DFT results

InPd$_{2}$Y$_{2}$(201) (P4/mbm), top layer Pd, then Y by DFT (r2SCAN) → surface energy 1.1 J/m²
HoPd₂Sn (110) surface (Fm3̄m), outermost layer HoPd₂Sn, subsurface HoPd₂Sn by DFT (r2SCAN) → surface energy 1.1 J/m²
AuNi$_{4}$Lu(100) (F$\bar{4}$3m), top layer half a layer of Au, then 2 Ni by DFT (r2SCAN) → surface energy 2.0 J/m²
SrGaSn (P63/mmc), (10-10) surface, ending in 0.5 Sr (out of 2 Sr) over Ga (out of GaSn), Sn (out of GaSn), 1.5 Sr (out of 2 Sr) and GaSn by DFT (r2SCAN) → surface energy 0.9 J/m²